First-principles data

Crystal & Symmetry & Method & Remark & Formation energy [eV per atom] \\
\hline
KBBF (KBe$_2$BO$_3$F$_2$) & - & revPBE+D3(BJ) & doubtful: it includes the strain energy of another functional's geometry & -2.77 \\
SnCSi$_2$O$_8$ & Pmmm, orthorhombic & MACE-MPA-0 (machine-learned potential) & - & -1.40 \\
HfMnCo & Imma, orthorhombic & WC & not the ground state; doubtful: it includes the strain energy of another functional's geometry & -0.35 \\
TaAg & Cmmm, orthorhombic & MACE-MPA-0 (machine-learned potential) & - & 0.36 \\
Hf$_2$ZrTiO$_8$ & C222, orthorhombic & DFT-r2SCAN & - & -3.71 \\
Y$_3$Sc$_3$AlN$_7$ & R3m, rhombohedral & DFT-PBEsol & doubtful: it includes the strain energy of another functional's geometry & -1.79 \\
GdMn$_4$B$_4$ & P4$_2$/nmc, tetragonal & PBE+U & - & -0.34 \\
NaCaVF$_6$ & P$\bar{3}$1c, trigonal & PBE+U & - & -3.55 \\